Computed values

Formula  Space group  Functional  Remark  Result
Ca2Ag3Au4  Fmmm  r2SCAN  -  real part of the dielectric constant at a wavelength of 633 nm -13; imaginary part of the relative permittivity at 633 nm 12
Rb2TcOCl5  I4mm  r2SCAN+rVV10  -  average electron effective mass 4.90 m_e
KCoSnO4  P2/m  r2SCAN+U  -  electron effective mass along a 0.97 m_e; electron m* (∥ b) 1.5 m_e; effective electron mass in the c direction 13 m_e
Ba3Fe(BO3)3  R-3  r2SCAN+U  -  modulus of rigidity (G) 44.9 GPa; elastic modulus 116 GPa; Poisson ratio (ν) 0.29; ρ 5.02 g cm⁻³; bulk modulus B 91.1 GPa; universal anisotropy index A^U 0.41
CePu2O6  P-3m1  r2SCAN  -  J_s 0.78 T
TiNiPd2Pt2  Pmc21  r2SCAN  -  resistivity–mean free path product along the worst axis 30.4 ×10⁻¹⁶ Ω m²; transport spin polarization 20 %
Y3Mg2Zn  P4/mmm  r2SCAN  -  resistivity–mean free path product along the worst axis 22.3 ×10⁻¹⁶ Ω m²; transport spin polarization 17 %
CaRhZn2Ga  Imm2  r2SCAN  -  bulk modulus B_0 81 GPa
Cu2Fe3P6TeO24  P1  r2SCAN+U  -  E_f -1.97 eV per atom
Rb2ZnMnF6  Fm-3m  r2SCAN+U  -  total magnetic moment per atom 0.00 μ_B/atom
Pu2PoO6  P-3m1  HSE06  -  theoretical direct band gap 3.04 eV
FeIr3  Imm2  r2SCAN  -  bulk modulus B_0 311 GPa
TmCoC  P42/mmc  r2SCAN  -  Tm 5d contribution to N(E_F) in states per eV per Tm atom 0.094; Co 3d contribution to N(E_F) in states per eV per Co atom 0.64; C 2p contribution to N(E_F) in states per eV per C atom 0.096
RbKGeSe2S  C2/m  r2SCAN+rVV10  -  DOS effective mass m_d* of the conduction band 1.0 m_e; conduction-band effective DOS at room temperature 2.6e+19 cm^-3; energy separation between the two lowest conduction bands 0.75 eV; hole effective mass m_p* 2.1 m_e; density of states effective mass of holes 3.1 m_e; effective density of states at the valence band edge at room temperature 1.4e+20 cm^-3
Rb6OCl4  R-3c  r2SCAN+rVV10  -  theoretical band gap 2.11 eV
Y3MgIr2  P4/mmm  r2SCAN  -  unscreened free-carrier plasma energy ħω_p 4.47 eV; minimum unscreened plasma energy over polarizations 3.27 eV; lowest volume plasmon energy E_p 11.13 eV; plasmonic figure of merit −ε′/ε″ at 633 nm 0.34; opaque-surface solar absorptance α_sol 40 %; luminous transmittance of a 10 nm thick film 40 %
Na2CaNbF8  I-4m2  r2SCAN  -  total magnetic moment per atom 0.08 μ_B/atom
C5H10CuO6  P21  r2SCAN+rVV10  -  electron effective mass along a 2.4 m_e
YBiSe3  P21/m  r2SCAN+rVV10 shifted to the HSE06 gap  -  RI at 589 nm (vibration direction 27° from a) 3.38; refractive index along the b axis at 589 nm 3.70; refractive index (589 nm, 38° from c) 3.81
Ce4RuAt5  C2/m  r2SCAN+rVV10  -  electron m* (∥ b) 1.5 m_e; electron effective mass at 8° from the a axis 7.3 m_e; electron effective mass at 8° from the normal to the ab plane 12 m_e
YAu4Ga  P2/m  r2SCAN  -  ε_2^inter(0.5 eV) 72; ε_2^inter(0.75 eV) 66; ε_2^inter(1 eV) 61; ε_2^inter(1.25 eV) 45; ε_2^inter(1.5 eV) 28; ε_2^inter(2 eV) 17
Ba2Co2P2N  C2/m  r2SCAN  With all its spins parallel, the crystal lies 37 meV per spin above this order in r2SCAN, which is far less than in the model. So its spins don't follow the model, and none of these values can be relied on  mean local plus induced spin moment per Co atom 1.19 μ_B
C15H17F2NO  P-1  r2SCAN+rVV10  -  electric field gradient V_zz at O -19.3 ×10²¹ V/m²; asymmetry parameter of the electric field gradient at O 0.68; unsigned quadrupole coupling constant (QCC) of O 11.9 MHz; highest NQR transition frequency for O 3.33 MHz; electric field gradient V_zz at N -11.9 ×10²¹ V/m²; asymmetry parameter of the electric field gradient at N 0.04
Y3CSb  P4/mbm  r2SCAN  -  cell volume per atom 23.1 A^3/atom